Computed values

With DFT (r2SCAN), we obtain for MnFePd6 (Fm-3m) ((001) in-plane biaxial strain of +1.5%) a calculated band gap of 0.00 eV.
With HSE06@PBE, we obtain for CuAu-ordered Ga0.5Al0.5N ((001) in-plane biaxial strain of -1%) a calculated band gap of 4.01 eV.